With PBEsol+DMFT, we obtain for NiSi2P3 in Imm2, No. 44 (-1.5% uniaxial strain along [001]) a calculated bandgap of 0.00 eV. In experiments on PbS (phase not stated), the band gap is 0.41 eV (direct, bulk). Calculations on PbS in Amm2 with evGW@r2SCAN yield a calculated bandgap of 0.60 eV. Calculations on Ag2Li2TiS4 in I-42m, No. 121 (+2% uniaxial strain along [001], other dimensions held) with HSE06 hybrid DFT yield a calculated bandgap of 3.00 eV. Calculations on YAl2B5N8 in P3m1, No. 156 with HSE06+D3(BJ) yield a calculated bandgap of 0.00 eV. With GW (G₀W₀@r2SCAN), we obtain for C14H4Se12 in P-1, No. 2 a calculated bandgap of 2.26 eV. When unstrained Ni2Si (Pnma) is measured, the band gap is 0 eV (metallic, no gap). Calculations on Ni2Si in Pnma (-1.5% biaxial strain in the (100) plane) with r2SCAN+rVV10 yield a calculated bandgap of 0.00 eV. As measured, Nb (Im-3m) has a band gap of 0 eV (a metal, no gap). Calculations on body-centered cubic Nb with WC yield a calculated bandgap of 0.00 eV. With PBEsol+DMFT, we obtain for VZnGa in P63/mmc a calculated bandgap of 0.00 eV. With HSE06 hybrid DFT, we obtain for AgPbOBr in P4/nmm, No. 129 a calculated bandgap of 1.18 eV. With HSE06+D3, we obtain for Ti2Sn2S5Se3 in P3m1, No. 156 (on the lattice of Hf2Sn2S5Se3) a calculated bandgap of 1.04 eV. Calculations on SrLaCd2Si2 in Pmma, No. 51 with r2SCAN+rVV10 yield a calculated bandgap of 0.00 eV. With HSE12, we obtain for AsOF in P21, No. 4 (+1% biaxial strain in the (010) plane) a calculated bandgap of 5.50 eV. With DFT-LDA, we obtain for CSe2 in Cmce, No. 64 (at 4 GPa) a calculated bandgap of 0.41 eV. With r2SCAN meta-GGA, we obtain for Ni2AgAl5 in P2, No. 3 a calculated bandgap of 0.00 eV. With r2SCAN meta-GGA, we obtain for BaRuPF in P4/nmm, No. 129 (+2% uniaxial strain along [100], other dimensions held) a calculated bandgap of 0.00 eV. Calculations on MgSiAsP in Cc (P1 order with 67% unlike pairs) with GW (G₀W₀@r2SCAN) yield a calculated bandgap of 1.98 eV. With HSE06+D3, we obtain for C2H6Zn in P21/c, No. 14 (on the lattice of C2H6Cd) a calculated bandgap of 5.38 eV. With vdW-DF-cx, we obtain for Nb4IrRhAl6 in P-3m1 a calculated bandgap of 0.00 eV. Calculations on LaMoN3 in P21/m, No. 11 with PBEsol0 yield a calculated bandgap of 3.04 eV. Calculations on MgTaRuCu in F-43m, No. 216 with HSE03 yield a calculated bandgap of 0.00 eV. Calculations on Mo5Pt3Ni2 in Cm, No. 8 (at 10 GPa) with HSE06 hybrid DFT yield a calculated bandgap of 0.00 eV. Calculations on TiMo in P4/nmm, No. 129 with TM yield a calculated bandgap of 0.00 eV. Calculations on Cs2ZnI4 in P21/m with TASK yield a calculated bandgap of 4.84 eV. With HSE12s, we obtain for Ti5Ru3 in P4/mmm, No. 123 (+0.8% biaxial strain in the (100) plane) a calculated bandgap of 0.00 eV. Calculations on Al7P4Sb3 in R3m, No. 160 with HSE06 hybrid DFT yield a calculated bandgap of 0.87 eV. With DFT-LDA, we obtain for TiCoIrPt in P4222 a calculated bandgap of 0.00 eV. With DFT (PBEsol), we obtain for Ba5Mn5O13 in P4/m, No. 83 a calculated bandgap of 0.00 eV. With DFT (PBEsol), we obtain for Ni3CuAl6 in P3m1 (+2.25% shear strain between [1-100] and [0001]) a calculated bandgap of 0.00 eV. With HSE06 hybrid DFT, we obtain for Rb2KNaCu2Sb2 in Pm, No. 6 a calculated bandgap of 1.55 eV. With RS-DDH, we obtain for Zn2AlNO2 in Cmc21, No. 36 a calculated bandgap of 3.76 eV. Calculations on Al7N2P5 in I-4m2, No. 119 with HSE06 hybrid DFT yield a calculated bandgap of 1.77 eV. Calculations on AgCuIn2Te4 in I-4 with HSE06 hybrid DFT yield a calculated bandgap of 0.92 eV.